{"compound": "Ba2VF8 (barium vanadium fluoride)", "space_group": "C2/m", "method": "r2SCAN+U", "main component V_zz of the EFG tensor at Ba [×10²¹ V/m²]": -14.0, "EFG asymmetry (Ba)": 0.43, "modulus of the barium nuclear quadrupole coupling e²Qq/h [MHz]": 79.9, "maximum barium nuclear quadrupole resonance (NQR) frequency [MHz]": 41.2, "main component V_zz of the EFG tensor at V [×10²¹ V/m²]": 12.2, "EFG asymmetry (V)": 0.32}
{"compound": "intermetallic BaCaAg", "space_group": "P21/c", "method": "r2SCAN meta-GGA", "main component V_zz of the EFG tensor at Ba [×10²¹ V/m²]": 4.42, "EFG asymmetry (Ba)": 0.82, "modulus of the barium nuclear quadrupole coupling e²Qq/h [MHz]": 25.2, "maximum barium nuclear quadrupole resonance (NQR) frequency [MHz]": 13.9, "main component V_zz of the EFG tensor at Ca [×10²¹ V/m²]": 1.59, "EFG asymmetry (Ca)": 0.29}
{"compound": "CaLaCuSe3", "space_group": "Pnma", "method": "r2SCAN+rVV10", "main component V_zz of the EFG tensor at Ca [×10²¹ V/m²]": 1.06, "EFG asymmetry (Ca)": 0.91, "modulus of the calcium nuclear quadrupole coupling e²Qq/h [MHz]": 1.04, "maximum calcium nuclear quadrupole resonance (NQR) frequency [MHz]": 0.204, "main component V_zz of the EFG tensor at La [×10²¹ V/m²]": -4.13, "EFG asymmetry (La)": 0.44}
{"compound": "RhPt5Sn2", "space_group": "Pbam", "method": "r2SCAN meta-GGA", "main component V_zz of the EFG tensor at Rh [×10²¹ V/m²]": -4.92, "EFG asymmetry (Rh)": 0.32, "main component V_zz of the EFG tensor at Sn [×10²¹ V/m²]": 1.66, "EFG asymmetry (Sn)": 0.45}